Crystal; Space group; Theory; Heat of formation [eV atom⁻¹]
Tl5CrBr8; Cmmm, orthorhombic; r2SCAN+U+rVV10; -0.90